DFT results

r2SCAN meta-GGA run on Ca2 O7 Ru2 [I41/amd], substitutional selenium impurity at the oxygen site (Se(O)) (next to 4 Ca), site fraction 1/28 finished: lattice parameter a = 7.258 Å, unit-cell edge length c = 10.37 Å, mean dopant-site bond length (CN = 4) = 2.582 Å, change in average atomic volume = 4.069 %
r2SCAN meta-GGA run on Al2 Ge1 Mg1 N4 [Pm] finished: lattice parameter a = 5.070 Å, unit cell dimension b = 3.131 Å, unit-cell edge length c = 5.572 Å
r2SCAN meta-GGA run on Mo10 Ta1 [C2/m] finished: lattice parameter a = 13.04 Å, unit cell dimension b = 4.470 Å, unit-cell edge length c = 6.891 Å, D_calc = 10.88 g/cc, mean nearest-neighbor separation = 2.720 Å, lattice angle β of the conventional cell = 120.0 °
r2SCAN meta-GGA run on Au1 Nb7 [P4/mmm], substitutional tantalum impurity at the niobium site (Ta(Nb)) (site 3 of 3), site fraction 1/28 finished: lattice parameter a = 6.525 Å, unit-cell edge length c = 3.362 Å, mean dopant-site bond length (CN = 14) = 3.039 Å, change in average atomic volume = -0.002 %
r2SCAN meta-GGA run on GaAl2P3 [Pm], Se substituting for P (site 4 of 6), 1 in 12 finished: lattice parameter a = 6.715 Å, unit cell dimension b = 3.891 Å, unit-cell edge length c = 9.479 Å, mean dopant-site bond length (CN = 4) = 2.536 Å, change in average atomic volume = 0.853 %
HSE06 hybrid DFT run on Be1 Cd1 O2 [I-42d], substitutional nitrogen impurity at the oxygen site (N(O)), doped with 5% nitrogen finished: lattice parameter a = 4.621 Å, unit-cell edge length c = 7.811 Å, mean dopant-site bond length (CN = 2) = 1.722 Å, change in average atomic volume = 0.647 %
DFT (PBEsol) run on Heusler TiCo2Al [Fm-3m], Ta substituting for Co, 12.5% Ta finished: lattice parameter a = 5.862 Å, mean dopant-site bond length (CN = 8) = 2.602 Å, change in average atomic volume = 5.289 %
r2SCAN meta-GGA run on As1 Ga4 In2 Sb5 [P3m1], substitutional tin impurity at the antimony site (Sn(Sb)) (site 3 of 5), site fraction 1/15 finished: lattice parameter a = 4.350 Å, unit-cell edge length c = 21.76 Å, mean dopant-site bond length (CN = 4) = 2.711 Å, change in average atomic volume = -0.541 %
r2SCAN meta-GGA run on Cu2 Ge1 Te4 Zn1 [I-4], substitutional chromium impurity at the germanium site (Cr(Ge)), site fraction 1/4 finished: lattice parameter a = 6.028 Å, unit-cell edge length c = 11.94 Å, mean dopant-site bond length (CN = 4) = 2.628 Å, change in average atomic volume = -0.317 %
r2SCAN meta-GGA run on Mg2Cd2SeTe3 [R3m] finished: lattice parameter a = 4.532 Å, unit-cell edge length c = 44.19 Å
r2SCAN meta-GGA run on Ca2 Ge3 Pd4 Sn1 [P-4m2], substitutional arsenic impurity at the germanium site (As(Ge)) (4-fold site), site fraction 1/12 finished: lattice parameter a = 4.306 Å, unit-cell edge length c = 10.58 Å, mean dopant-site bond length (CN = 4) = 2.711 Å, change in average atomic volume = 0.214 %
r2SCAN meta-GGA run on MgPb3Sn2S6 [P3m1], Cl substituting for S (site 6 of 6), 1 in 18 (remark: doubtful: the cells may differ in a second way, such as a distortion that only some of them made, so their differences needn't come from the stated change) finished: lattice parameter a = 4.060 Å, unit-cell edge length c = 21.14 Å, mean dopant-site bond length (CN = 6) = 3.013 Å, change in average atomic volume = 2.746 %
r2SCAN+D3(BJ) run on Pt2 S10 Sn3 [C2/m], substitutional bromine impurity at the sulfur site (Br(S)) (site 1 of 5), site fraction 1/30 finished: lattice parameter a = 13.36 Å, unit cell dimension b = 3.620 Å, unit-cell edge length c = 13.66 Å, mean dopant-site bond length (CN = 3) = 2.840 Å, change in average atomic volume = 0.801 %
r2SCAN+D3(BJ) run on 1T-TiS2 [P-3m1], substitutional antimony impurity at the sulfur site (Sb(S)), site fraction 1/18 finished: lattice parameter a = 3.407 Å, unit-cell edge length c = 5.700 Å, mean dopant-site bond length (CN = 3) = 2.839 Å, change in average atomic volume = 0.298 %
r2SCAN meta-GGA run on CaMoO3 [Pnma], Sb substituting for Mo, 1 in 8 finished: lattice parameter a = 5.610 Å, unit cell dimension b = 7.769 Å, unit-cell edge length c = 5.426 Å, mean dopant-site bond length (CN = 6) = 2.016 Å, change in average atomic volume = 0.766 %
r2SCAN meta-GGA run on Mo1 N3 Ta2 [P-6m2] finished: lattice parameter a = 2.923 Å, unit-cell edge length c = 8.564 Å
r2SCAN meta-GGA run on HfCuSn [P63mc], Ti substituting for Hf, 1 in 12 finished: lattice parameter a = 4.438 Å, unit-cell edge length c = 6.416 Å, mean dopant-site bond length (CN = 14) = 3.045 Å, change in average atomic volume = -0.602 %
r2SCAN meta-GGA run on Cs2 Sn1 Te4 Zn1 [I-42m], substitutional gallium impurity at the tin site (Ga(Sn)), site fraction 1/4 finished: lattice parameter a = 9.164 Å, unit-cell edge length c = 7.373 Å, mean dopant-site bond length (CN = 4) = 2.659 Å, change in average atomic volume = -1.217 %
r2SCAN meta-GGA run on Al3 Ir1 [P63/mmc], substitutional indium impurity at the aluminum site (In(Al)) (3-fold site), doped with 4.17% indium finished: lattice parameter a = 4.305 Å, unit-cell edge length c = 7.741 Å, mean dopant-site bond length (CN = 3) = 2.605 Å, change in average atomic volume = 1.573 %
DFT (PBEsol) run on CuAl2-type FeGe2, substitutional rhodium impurity at the iron site (Rh(Fe)), site fraction 1/8 finished: lattice parameter a = 5.818 Å, unit-cell edge length c = 4.951 Å, mean dopant-site bond length (CN = 10) = 2.564 Å, change in average atomic volume = 1.874 %
r2SCAN meta-GGA run on Sc2TiSnN [P4/mmm], O substituting for N, 1 in 6 finished: lattice parameter a = 4.503 Å, unit-cell edge length c = 4.101 Å, mean dopant-site bond length (CN = 6) = 2.202 Å, change in average atomic volume = -0.019 %
r2SCAN meta-GGA run on Ag1 Ga1 In1 La1 [F-43m], substitutional cadmium impurity at the indium site (Cd(In)), doped with 6.25% cadmium finished: lattice parameter a = 7.180 Å, change in average atomic volume = -0.310 %
r2SCAN meta-GGA run on Al1 Ga3 P3 Sb1 [Pmm2] finished: lattice parameter a = 3.980 Å, unit cell dimension b = 3.983 Å, unit-cell edge length c = 11.24 Å
r2SCAN meta-GGA run on Al2 As5 B1 Ga2 [R3m], substitutional silicon impurity at the aluminum site (Si(Al)) (site 2 of 2), site fraction 1/8 finished: lattice parameter a = 3.904 Å, unit-cell edge length c = 47.77 Å, mean dopant-site bond length (CN = 4) = 2.384 Å, change in average atomic volume = -0.186 %